Computed values

beta-gallium oxide [C2/m], Ir replacing Ga, octahedral Ga site, neutral charge state
functional: HSE06
distance from Ir to O (the 4 nearest O): 2.04 Å
stretching force constant between Ir and O (the 4 nearest O): 12.0 eV/Å²
distance from Ir to O (the 5th to 6th nearest O): 2.07 Å
stretching force constant between Ir and O (the 5th to 6th nearest O): 9.6 eV/Å²

α-cristobalite SiO2(101) with 4.9 F per nm² and adsorbed H2O2, adsorbed without dissociation, 0.61/nm²
functional: r²SCAN+rVV10
deformation energy of the surface: 0.05 eV
deformation energy of the adsorbate: 0.00 eV
interaction energy of the deformed adsorbate and surface: -0.47 eV
nonlocal dispersion term of the adsorption energy: -0.14 eV
zero-point energy change on adsorption: 0.05 eV
highest harmonic wavenumber of the adsorbate: 3749 cm-1

amorphous ternary oxide containing indium and zinc in a mole ratio of 1 to 2, O atom (bonded to 3 In and 1 Zn; 3.09 Å from the defect) at an O vacancy (charge 0; the missing O was bonded to 1 In and 3 Zn; nearest metals Zn at 1.7 Å, Zn at 1.8 Å, In at 2.2 Å, Zn at 2.7 Å and In at 3.0 Å)
functional: r2SCAN
remark: such values missed their lab check; a learned potential made the glass; it may ionize in a larger cell; includes a lasting rearrangement of the glass
quadrupole coupling C_Q of ¹⁷O: -2.79 MHz
field-gradient asymmetry η: 0.67

HCOO adsorbed on Mo(110) with a precoverage of 1.7 C6H6 nm⁻², slab cell with a surface area of 1.75 nm²
functional: optB88-vdW//rev-vdW-DF2
remark: the same calculation in rev-vdW-DF2 missed its lab check on clean surfaces; the clean surface's cell may differ in width
change in adsorption energy from the clean surface (positive if weaker): -0.04 eV